Simulation summary

According to r²SCAN+SOC, a neutral F interstitial in BeCu2GeTe4 in I-4 (40-atom cell, from the pure elements) (remark: doubtful: it includes the strain energy of another functional's geometry) has a formation energy of -2.87 eV.